First-principles data

Q: What does DFT (PBE) give for hexagonal SnGaNi6 in #187 (biaxially strained by +1.2% in the (0001) plane) (remark: doubtful)?
A: The density of states within about 0.2 eV of the Fermi level is 0.815 states/eV per atom.

Task: estimate the HSE06 hybrid DFT result for brookite TiO2 in Pbca (+1% biaxial strain in the (001) plane).
Answer: calculated smallest direct gap 3.862 eV
As measured, unstrained TiO2 (brookite, Pbca) has a band gap of 3.0 eV.

Task: estimate the DFT (PBEsol) result for ScYAl2N4 in Pm.
Answer: hole mass (harmonic mean over directions) 1.735 m_e

Task: estimate the DFT-LDA result for tetragonal GeSn2 in #119.
Answer: formation energy 0.05 eV/atom

Task: estimate the PBE+D3(BJ) result for Pd3P2S8 in P-3m1 (+1.5% uniaxial strain along [1-100]).
Answer: lowest optical phonon at the zone centre (negative if imaginary) 78.69 cm⁻¹, mean electronic relative permittivity 7.185 and long-wavelength refractive index (mean over directions) 2.680

Task: estimate the HSE06@PBE result for trigonal AlIn2N3 in #156 (+2% equibiaxial strain in (0001), other strain components zero).
Answer: calculated band gap 1.14 eV

Q: What does DFT (PBEsol) give for Pb2TiSnO6 in P4/mmm (remark: doubtful)?
A: The electron effective mass is 0.71 m_e.

Q: What does PET-OMat-S (machine-learned potential) give for rhombohedral CoCrO3 in #161 (remark: not the ground state)?
A: The bulk modulus is 194 GPa.

Q: What does DFT (PBEsol) give for trigonal MnCo2Fe3 in #164 (+2% equibiaxial strain in (10-10), other strain components zero)?
A: The magnetic moment is 2.21 μB/atom.

Q: What does PBE+SOC give for a free-standing 2D crystal of GeBi2S2Te2 (isotropic in-plane strain of +1%) (remark: doubtful)?
A: The work function is 5.41 eV.

Q: What does DFT-LDA give for Bi4Se3Te3 in Pm?
A: The electron effective mass is 0.12 m_e.

Q: What does PBE+D3(BJ) give for monoclinic ordered MoS0.75Se1.25 in #6 (+1% [100] uniaxial strain) (remark: doubtful)?
A: The electron effective mass is 0.57 m_e.

Task: estimate the DFT (PBE) result for MgHg4S5 in R3m.
Answer: volume 26.2 Å³/atom

Q: What does DFT (PBEsol) give for rhombohedral ZnNiLa2S6 in #148?
A: The density of states at the Fermi level is 0.429 states/eV per atom.

Task: estimate the DFT-LDA result for tetragonal AlRu2Nb in #123 ([110], [001] shear strain component = +6.75%).
Answer: lowest optical phonon at the zone centre (negative if imaginary) 160.7 cm⁻¹

Task: estimate the DFT (PBE) result for orthorhombic TiZrN in #31.
Answer: lattice constant a 3.176 Å, lattice constant b 5.203 Å, lattice constant c 5.200 Å, density 5.916 g/cm³ and mean distance to the nearest neighbour 2.152 Å